Simulation summary

alpha-Al2O3 in R-3c, #167, Zn atom occupying an Al lattice site adjacent to a C atom occupying an O lattice site, charge state +1 by r²SCAN => net atomic charge from Bader analysis for one O atom 1.9 Å from the center of the defect -1.37 e, net atomic charge from Bader analysis for one Al atom 2.1 Å from the center of the defect 2.50 e, net atomic charge from Bader analysis for one O atom 2.3 Å from the center of the defect -1.41 e, net atomic charge from Bader analysis for one Al atom 2.3 Å from the center of the defect 2.49 e, net atomic charge from Bader analysis for one O atom 2.4 Å from the center of the defect -1.65 e, net atomic charge from Bader analysis for one O atom 2.5 Å from the center of the defect -1.58 e
hydrolytic cleavage of the germanium–silicon bond of the SiGe model compound GeH(OH)2-SiH3 facilitated by aqueous NH3, plus 3 explicit H2O, etchant conc. 1 M, proceeding associatively by ωB97M-V/SMD//B3LYP-D4 (remark: this method missed its lab check) => electronic energy of the reactant complex relative to the isolated reactants -47.2 kJ mol⁻¹, Eel(TS1) − Eel(separated reactants) for Ge–O bond formation with H transfer -11.8 kJ mol⁻¹, ΔEel (separated reactants → INT1 adduct) -21.7 kJ mol⁻¹, electronic energy ΔE of the second TS (rupture of the Ge–Si bond) measured from the separated reactants 53.0 kJ mol⁻¹, ΔEel(separated reactants → IM2, bond broken and new group on the central atom) 40.4 kJ mol⁻¹, ΔEel of the H-transfer transition state TS3 vs. separated reactants 59.4 kJ mol⁻¹